{"formula": "Ga2O3 in non-crystalline form", "case": "reaction Ga-O + H2 → Ga-H + H-O of one molecule with one Ga-O bond, at one 1.78 Å bond picked for a low transition state and for a low product, with the attacked Ga bonded to 4 O, and the leaving O to 2 Ga at an angle of 140° to the bond, before the molecule comes", "xc": "r2SCAN+rVV10", "remark": "a learned potential made the glass", "Bader charge on Ga at the site of attack [e]": 1.94, "QTAIM charge of the leaving O atom [e]": -1.29}